BaAlGe (P-6m2) by r2SCAN -> average volume per atom 28 Å3/atom
negatively charged NV defect in cubic SiC with two germanium atoms in cap positions and carbon in the back position at a strain of (−2%, −2%, −0.5%) by ΔSCF r2SCAN -> photon energy of the ZPL 1.043 eV
K2HgO2 (I4/mmm), substitutional N on the O site by r2SCAN+rVV10, against HSE06's band edges -> donor energy level below the bottom of the conduction band 2.78 eV, acceptor ionization energy of the dopant 2.63 eV, distance of the deepest charge transition level from the closer band edge 0.74 eV
Tm2Cu2In (P4/mbm) by r2SCAN -> density ρ 9.60 g/cm3, ΔE vs. competing phases -40 meV/atom, density of states at the Fermi level 0.71 per eV per atom
YCuO3 (P6_3/mmc) by r2SCAN -> ΔHf -2.2 eV per atom
CaPbHg3Cl12 (C2) by HSE06+D3 -> calculated band-gap energy 2.5 eV
Si: silicon with 1 H added and 2 Si removed, in charge state −1, structure 53e206 by r2SCAN -> energy relative to the starting structure -1.57 eV
Pt2Al (Fm-3m), (100) surface by PBE -> surface energy γ 1.9 J m⁻²
BaSn (Cmcm) by r2SCAN -> density ρ 5.32 g/cm3, ΔE vs. competing phases -60 meV/atom, atomisation energy per atom 3.50 eV per atom, density of states at the Fermi level 0.25 per eV per atom
RaCuN (P4_2/mmc), (100) surface, a different cut by r2SCAN+rVV10 -> surface energy γ 1.0 J m⁻²
PbZrO3 (Ima2) by r2SCAN -> ΔHf -2.7 eV per atom
Zr5CuSb3 (P6_3/mcm) by r2SCAN -> average volume per atom 21 Å3/atom